- La2Pd5Zn2 (P4/mmm): r2SCAN average Bader charge of La 1.56 e, average Bader charge of Pd -0.61 e, average Bader charge of Zn -0.05 e
- AgGaSn2 (P4/mmm): r2SCAN average Bader charge of Ag -0.18 e, average Bader charge of Ga 0.03 e, average Bader charge of Sn 0.07 e
- LaPt3Cu2 (P6/mmm): r2SCAN average Bader charge of La 1.75 e, average Bader charge of Pt -0.69 e, average Bader charge of Cu 0.16 e
- LaIn3Te4 (R-3m): r²SCAN+rVV10 average Bader charge of La 1.67 e, average Bader charge of In 0.65 e, average Bader charge of Te -0.90 e
- Y3Mg3IrPd2 (P-62m): r2SCAN average Bader charge of Y 1.60 e, average Bader charge of Mg 1.40 e, average Bader charge of Ir -3.86 e, average Bader charge of Pd -2.58 e
- Pd5GaSi (P4/mmm): r2SCAN average Bader charge of Pd -0.33 e, average Bader charge of Ga 0.68 e, average Bader charge of Si 0.99 e
- SrScP (P4/nmm): r²SCAN+rVV10 average Bader charge of Sr 1.03 e, average Bader charge of Sc 1.31 e, average Bader charge of P -2.34 e
- TaRuB (Pbam): r2SCAN average Bader charge of Ta 1.49 e, average Bader charge of Ru -0.65 e, average Bader charge of B -0.85 e
- Ta2Ni9Ga (P4/mmm): r2SCAN average Bader charge of Ta 1.36 e, average Bader charge of Ni -0.35 e, average Bader charge of Ga 0.38 e
- Y2HfNi9 (R-3m): r2SCAN average Bader charge of Y 1.51 e, average Bader charge of Hf 1.67 e, average Bader charge of Ni -0.52 e
- Y3Ir2In (P4/mmm): r2SCAN average Bader charge of Y 1.63 e, average Bader charge of Ir -1.89 e, average Bader charge of In -1.10 e
- MnNbVO6 (Cm): r²SCAN+U average Bader charge of Mn 1.65 e, average Bader charge of Nb 2.81 e, average Bader charge of V 2.34 e, average Bader charge of O -1.13 e
- In5Ga2Bi5 (C2/m): r²SCAN+rVV10 average Bader charge of In 0.18 e, average Bader charge of Ga 0.05 e, average Bader charge of Bi -0.20 e
- LaV(PO4)2 (C2/m): r²SCAN+U average Bader charge of La 2.31 e, average Bader charge of V 2.09 e, average Bader charge of P 3.90 e, average Bader charge of O -1.53 e
- PbMg2Cl6 (P-31m): r²SCAN+rVV10 average Bader charge of Pb 1.39 e, average Bader charge of Mg 1.74 e, average Bader charge of Cl -0.81 e
- CoInF5 (C2/c): r²SCAN+U average Bader charge of Co 1.58 e, average Bader charge of In 2.23 e, average Bader charge of F -0.76 e